DFT results

Fe_Co (next to 9 Co and 3 Ni) in rhombohedral NiPdCo3 (R3m) (16.7% Fe doping) was studied in r2SCAN-L, where its density of states within about 0.4 eV of the Fermi level equals 1.022 states/eV per atom, its spin polarisation near the Fermi level equals -67.14 % and its largest spin moment on one atom equals 2.656 μB. Within HSE06 hybrid DFT, a neutral Cu vacancy in NiCu (P63/mmc) (36-atom cell) (remark: doubtful: the cells may be in different spin or electronic states, so their differences needn't come from the stated change) is found to have a density of states within about 0.4 eV of the Fermi level of 0.409 states/eV per atom. Within r2SCAN meta-GGA, N_C in tetragonal ZrHf4C4 (I4/m) (substitution level 1/16) is found to have a density of states within about 0.4 eV of the Fermi level of 0.276 states/eV per atom. Within r2SCAN meta-GGA, Si_Al in monoclinic AlCu2S3 (Cc) (substitution level 1/6) is found to have a density of states within about 0.4 eV of the Fermi level of 0.476 states/eV per atom. Li_Mg in MgCu4Sn-type Ni4LaMg (substitution level 1/4) was studied in r2SCAN meta-GGA, where its density of states within about 0.4 eV of the Fermi level equals 0.756 states/eV per atom. Ge_Ga in orthorhombic AlGaNbTi (Pmmm) (substitution level 1/8) was studied in HSE06 hybrid DFT, where its density of states within about 0.4 eV of the Fermi level equals 0.410 states/eV per atom. V_In^0 in tetragonal InAg2BaSe4 (I-42m) (32-site supercell) was studied in optB88-vdW, where its density of states within about 0.4 eV of the Fermi level equals 0.418 states/eV per atom. Within DFT (PBEsol), Ba5BiAs2 (I4/mcm) (remark: doubtful: it relaxed to a cell whose proportions differ from the given one's by over 8%) is found to have a density of states within about 0.4 eV of the Fermi level of 0.607 states/eV per atom. Within r2SCAN meta-GGA, C_N in trigonal Sc3N2 (P-3m1) (substitution level 1/14) is found to have a density of states within about 0.4 eV of the Fermi level of 0.339 states/eV per atom. Rh_Ga^0 (5-fold site) in tetragonal ordered CaRh2In0.5Ga1.5 (P-4m2) (30-site supercell) was studied in N12, where its density of states within about 0.4 eV of the Fermi level equals 0.537 states/eV per atom. Within HSE06 hybrid DFT, Ba substituting for Sr in SrAuSi (P-3m1) (1 in 18) is found to have a density of states within about 0.4 eV of the Fermi level of 0.559 states/eV per atom. Sb_S (site 2 of 7) in monoclinic WTa3S7Se (Cm) (substitution level 1/21) was studied in HSE06+D3(BJ) (remark: doubtful: the cell isn't fully relaxed), where its density of states within about 0.4 eV of the Fermi level equals 0.349 states/eV per atom. S substituting for Se (site 2 of 4) in NbMo3Se8 (P-6m2) (1 in 24) was studied in rev-vdW-DF2, where its density of states within about 0.4 eV of the Fermi level equals 0.243 states/eV per atom. Within HSE06 hybrid DFT, Ta substituting for V in Y2V2O7 (Fd-3m) (1 in 8) is found to have a density of states within about 0.4 eV of the Fermi level of 0.021 states/eV per atom, a spin polarisation near the Fermi level of 99.98 %, a net spin moment of the cell of 8 μB and a largest spin moment on one atom of 1.491 μB. Within vdW-DF-C09, cubic Cu3BaS3 (Pm-3n) is found to have a density of states within about 0.4 eV of the Fermi level of 0.320 states/eV per atom. trigonal TiTa2Sr3O9 (P-3m1) was studied in r2SCAN meta-GGA, where its density of states within about 0.4 eV of the Fermi level equals 0.226 states/eV per atom. Within r2SCAN+rVV10+SOC, hexagonal Pb3La5S (P63/mcm) is found to have a density of states within about 0.4 eV of the Fermi level of 0.658 states/eV per atom. monoclinic ordered Sn0.5GeSi0.5Pb (Cm) was studied in TASK, where its density of states within about 0.4 eV of the Fermi level equals 0.123 states/eV per atom. Within HSEsol, a neutral Ba vacancy (8-fold site) in Ba3CaMg2 (P4/mmm) (24-atom cell) is found to have a density of states within about 0.4 eV of the Fermi level of 1.023 states/eV per atom. tetragonal AlIr4Sr2Ge3 (P-4m2) was studied in r2SCAN+SOC, where its density of states within about 0.4 eV of the Fermi level equals 0.420 states/eV per atom. V_Nb^0 in orthorhombic MoNbN2 (Pmma) (32-site supercell) was studied in r2SCAN meta-GGA, where its density of states within about 0.4 eV of the Fermi level equals 0.397 states/eV per atom. tetragonal ZrYN2 (P4/mmm) was studied in DFT-LDA, where its density of states within about 0.4 eV of the Fermi level equals 0.241 states/eV per atom. Within rMS-RPBEl, Zn_Sc in B1 ScSe (substitution level 1/16) is found to have a density of states within about 0.4 eV of the Fermi level of 0.557 states/eV per atom. Within OFR2, C substituting for N (next to 3 Ta and 3 V) in TaNbV2N4 (P-6m2) (1 in 16) is found to have a density of states within about 0.4 eV of the Fermi level of 0.340 states/eV per atom. trigonal NiZn2Li3Na3O6 (P31m) was studied in TASK, where its density of states within about 0.4 eV of the Fermi level equals 0.186 states/eV per atom, its spin polarisation near the Fermi level equals -100 % and its largest spin moment on one atom equals 1.582 μB. Within r2SCAN meta-GGA, tetragonal ordered Zr0.25Ti0.75PtPd2 (I4/mmm) (remark: doubtful: the average over energy may be far from the value at the Fermi level itself, and can even change the other way) is found to have a density of states within about 0.4 eV of the Fermi level of 0.568 states/eV per atom. Substitutional vanadium on the Ti site in tetragonal Ti2C (I41/amd) (substitution level 1/16) was studied in r2SCAN+SOC, where its density of states within about 0.4 eV of the Fermi level equals 0.515 states/eV per atom. hexagonal Fe3VTa2 (P63/mmc) was studied in r2SCAN meta-GGA (remark: doubtful), where its density of states within about 0.4 eV of the Fermi level equals 0.801 states/eV per atom, its spin polarisation near the Fermi level equals 21.57 % and its largest spin moment on one atom equals 2.316 μB. Within r2SCAN+D3(BJ)-ATM+SOC, B_Si (site 4 of 5) in monoclinic Ge2Si5C (Cm) (substitution level 1/30) is found to have a density of states within about 0.4 eV of the Fermi level of 0.093 states/eV per atom. hexagonal Ni12Yb2P7 (P-6) was studied in r2SCAN meta-GGA (remark: doubtful: the average over energy may be far from the value at the Fermi level itself, and can even change the other way), where its density of states within about 0.4 eV of the Fermi level equals 1.145 states/eV per atom. Within r2SCAN meta-GGA, monoclinic Pd2Pt4V (C2/m) is found to have a density of states within about 0.4 eV of the Fermi level of 0.962 states/eV per atom. Within r2SCAN meta-GGA, Mn_Ti (site 2 of 3) in monoclinic ZnRu6Ti5 (C2/m) (substitution level 1/10) is found to have a density of states within about 0.4 eV of the Fermi level of 0.497 states/eV per atom, a spin polarisation near the Fermi level of 6.11 %, a net spin moment of the cell of 2.599 μB and a largest spin moment on one atom of 3.401 μB.